r2SCAN with HSE06 band edges predicts that Co_i in cubic diamond (C) (growth conditions most conducive to defect formation) has an energy of defect formation with the Fermi level at the gap centre of 15.62 eV.

r²SCAN gives the monoclinic Sc2Mn3Ru(110) surface (C2/m) (terminated by Sc over Mn2Ru) a WF of 2.70 eV.

r2SCAN+U predicts that the alpha-MnMoO4-type CrVO4(110) surface (C2/m) (terminated by O over O and Cr) has a surface energy of 0.66 J/m².

r2SCAN+rVV10 with HSE06 band edges gives Dy vacancy in NaDySe2 (R-3m) (remark: further charges may be stable) an emission linewidth at room temperature for electron capture by the -2 charge state of 0.38 eV.

r2SCAN+rVV10 with HSE06 band edges predicts that Ni_As in monoclinic InAsSe3 (C2/m) (remark: further charges may be stable) has a 0–0 transition energy for electron capture starting from charge state 0 of 0.66 eV, a relaxation energy E_rel (electron capture, initial charge 0) of 0.34 eV, a mean phonon energy of the q → q − 1 electron-capture transition with q = 0 of 18 meV, a HR factor S, lower limit (e⁻ capture, charge state 0) of 19.0 and a classical barrier height E_b for radiationless electron capture at defect charge 0 of 0.07 eV.

HSE06 predicts that N on O's site next to a vacancy of La in hexagonal La2O3 (P-3m1) (remark: the host may rearrange around N_O–v_La(0)) has an E_b (Fermi energy at mid-gap, positive if bound) of -0.13 eV.

r2SCAN with HSE06 band edges gives Li_i in cubic Rb2PdF6 (Fm-3m) (growth conditions most conducive to defect formation) (remark: further charges may be stable; Its formation energy is below zero at every Fermi level, so either the crystal takes up this defect in bulk, or a competing phase that would limit it isn't listed) a formation energy (charge +1, Fermi level at VBM) of -3.00 eV and a formation energy (charge 0, Fermi level at VBM) of -0.62 eV.

r²SCAN gives the trigonal Ti6In2N(10-11) surface (P-3m1) (terminated by 2 Ti over In) a shift of the outer Ti atoms toward the vacuum, relative to the slab midplane of -0.14 Å.

DD-RSH-CAM gives Si_Ge in hexagonal BaGeSi3O9 (P-6c2) a (1+/0) charge transition level above the VBM of 1.75 eV and a donor ionization energy (1+/0) of 6.69 eV.

r2SCAN+rVV10 predicts that the monoclinic Cu2CdSnTe3Se(001) surface (Cm) (terminated by a half-occupied layer of Cu over TeSe and, on the other side, terminated by a half-occupied layer of Cu over 2 Te) has a γ_avg of 0.40 J/m² and a tensile surface stress averaged over both faces and all in-plane directions of 0.1 N/m.

r2SCAN+rVV10 gives tetragonal Sr2CuO2I2 (I4/mmm) a monolayer EA of 5.90 eV, a monolayer thickness excluding van der Waals radii of 6.78 Å, a lattice strain on going from bulk to free-standing monolayer of 0.0 %, an interlayer distance in the bulk crystal of 9.91 Å and a closest interlayer contact distance of 4.25 Å.

r2SCAN+rVV10 gives AuTeSe4 (C2/m) a computed E_g (1L) of 0.00 eV.